DFT results

Within PBEsol, Reuss's bound at 300 K, LaAgAu in Pnma is found to have a PBEsol Reuss bulk modulus KR at 300 K of 79 GPa. Ba2AgO2Cl in P-6m2 was studied in r2SCAN+rVV10, where its formation energy equals -2.3 eV atom⁻¹. Lu4BiO4Br in Imma was studied in DD-r2SCANH with spin-orbit coupling, where its offset of the lowest direct gap above the band gap computed with DD-r²SCANH equals 0.00 eV. Within DFT (r2SCAN), LaWC2 in Cmcm is found to have a net magnetic moment μ of 0.0 μ_B/atom. Within DFT-PBE, TmNi4Be4 in I4/mmm is found to have a D_calc of 7.19 g/cm3, an energy relative to the most stable decomposition products of 60 meV/atom and a density of states at the Fermi level of 0.44 per eV per atom. Within r2SCAN+U, Sc2V5O8 in C222 is found to have a largest site-resolved magnetic moment of 2.15 μB, a magnetization of 0.00 T and a lowest energy among non-FM spin configurations, referenced to FM of -244 meV per magnetic atom. Within r2SCAN+rVV10, Sr3Rh4Pd2Zn6 in I4/mmm is found to have a modulus of rigidity of 24.6 GPa and a Young modulus of 67.6 GPa. BiCdO2I in P4/nmm was studied in r2SCAN+rVV10, where its cell volume per atom equals 21 Å^3/atom. Within hybrid DFT (HSE06), TlBr in Cmcm is found to have a computed direct gap Eg^dir of 2.63 eV. Experimentally, TlBr (CsCl structure, Pm-3m) has a smallest direct gap of 3.02 eV (4.2 K, X6+ to X6-). Within hybrid DFT (HSE06), wolframite InTaO4 in P2/c is found to have a computed direct gap Eg^dir of 5.50 eV. Within r2SCAN+rVV10, CdC6I2 in P63mc is found to have a cell volume per atom of 18 Å^3/atom. Within DFT (r2SCAN), RbCd3InO5 in P2/m is found to have a modulus of rigidity of 48 GPa and a Young modulus of 127 GPa.